Crystal; Space group; System; Theory; Remark; Result
ThSiO4; I41/amd; (110) surface, 5.0 Å film; hybrid DFT (HSE06); -; computed E_gap 5.35 eV
MgMnTe2; P-4m2; In_Mg, 1 out of 8; hybrid DFT (HSE06); doubtful; M_tot per cell 1 Bohr magnetons